Computed values

Li2Sn2O5 (Ccc2), +0.5% uniaxial strain along [010] by PBE+D3(BJ) -> average electron effective mass 0.43 m0
Ba2TiSnO6 (P4/mmm), +2% uniaxial strain along [001], other dimensions held by r2SCAN -> average electron effective mass 0.39 m0
4H-germanium carbide, -2% biaxial strain in the (0001) plane by LDA+SOC -> average electron effective mass 0.36 m0
In2Ga2AlP5 (R3m), -3.6% biaxial strain in the (0001) plane, other dimensions held by r2SCAN -> average electron effective mass 0.36 m0
PbZrO2Se (P4/mmm), at 5 GPa by PBEsol -> average electron effective mass 0.12 m0
perovskite potassium zinc fluoride (Pm-3m), -0.75% uniaxial strain along [001] by PBE -> average electron effective mass 0.44 m0
TeSiO4 (Cmmm) by PBEsol (remark: doubtful: the gap is so narrow that the bands may be inverted) -> average electron effective mass 0.93 m0
Ba2TiZrO6 (P4/mmm), -1% uniaxial strain along [100] by LAK -> average electron effective mass 0.69 m0
WMoS2Se2 (Pm), +1.5% biaxial strain in the (001) plane by r2SCAN -> average electron effective mass 0.57 m0
MgZnO2 (P3m1), +2% uniaxial strain along [0001], other dimensions held by PBEsol (remark: doubtful: the differences between the cells may be largely numerical noise or rounding) -> average electron effective mass 0.25 m0
La2ScAlO6 (P4/mmm) by rSCAN -> average electron effective mass 0.58 m0
Cs2Li2SiO4 (P-1), -3.6% biaxial strain in the (100) plane, other dimensions held by PBE -> average electron effective mass 0.48 m0
ScGa2AlS6 (R3) by LDA -> average electron effective mass 0.37 m0
h-BN (P63/mmc) by r2SCAN+rVV10 -> average electron effective mass 0.54 m0
Pb2P2S7 (C2) by mBJ (remark: doubtful) -> average electron effective mass 0.76 m0
Sr2TiPbO6 (Amm2), at 6 GPa by PBE -> average electron effective mass 0.53 m0